- CaCl$_2$H$_{12}$O$_6$ (P321): AM05 orientationally averaged effective hole mass (harmonic average) 1.801 m₀
- HfTiSe4 (I-4m2): MACE-MPA-0 (machine-learned potential) (remark: without LO-TO splitting) highest phonon wavenumber at q = 0 (without LO–TO splitting) 150 1/cm
- ordered In$_{0.5}$Ga$_{0.25}$Al$_{0.25}$N (P3m1): PBE orientationally averaged effective hole mass (harmonic average) 0.242 m₀
- ordered W$_{0.25}$Mo$_{0.75}$S$_{0.25}$Se$_{1.75}$, freestanding sheet: LAK calculated band gap 1.51 eV
- S$_3$TaTeTi (P3m1), at p = 0.5 GPa: r2SCAN+rVV10 near-Fermi-level density of states (DOS, window half-width ≈ 0.2 eV) 0.488 states/eV per atom
- InSe, sheet, +1% biaxial strain in its plane: PBE lowest q = 0 optical phonon frequency ν$_{opt}$ (minus sign if imaginary) 37.84 1/cm
- NbO$_4$Ru (Cmmm): MACE-MPA-0 (machine-learned potential) average volume per atom 11.7 A^3/atom
- TaNb3As2P2 (Cm), +1.5% biaxial strain in the (010) plane: PBEsol distance from niobium to the furthest atom in its first coordination sphere 2.605 Å, out-of-plane strain normal to (010) -1.376 %